* bare W(110), one impact of a neutral 25 eV O atom, incident along the normal, on a line that passes 0.87 Å from W at the top and 0.84 Å from W 2.1 Å below the top, slab at 0 K: RPBE molecular dynamics (remark: not checked against measurements; one trajectory, not a mean) largest depth attained by O along the inward normal from the uppermost host atom (negative above it) -0.52 angstrom, max. target-atom recoil energy 3.47 eV